First-principles data

formula; symmetry; functional; result
Ba4CePd3O12; C2/m; DFT (r2SCAN); "E_above_hull 0.0 meV atom⁻¹; E_coh 5.05 eV/atom; ρ_calc 6.68 g/cc"
triclinic C16H22N4NiO10S2; P-1; r2SCAN+rVV10; "C 2p orbital occupancy per atom 2.8; occupied C 2p band center relative to the valence band maximum -5.15 eV; O 2p orbital occupancy per atom 4.9; occupied O 2p band center relative to the valence band maximum -4.43 eV; S 3p orbital occupancy per atom 1.4; occupied S 3p band center relative to the valence band maximum -7.49 eV"